DFT results

At the r2SCAN level, an excess K atom in non-crystalline AlN (+1 charge state, Fermi level at the middle of the gap, averaged over supercells using the most stable site in each) (remark: not checked against measurements; a learned potential made the glass; the glass settled further in some cells) shows an incorporation energy with respect to bulk K of 1.11 eV and a solution energy (atomic K reference) of 0.26 eV.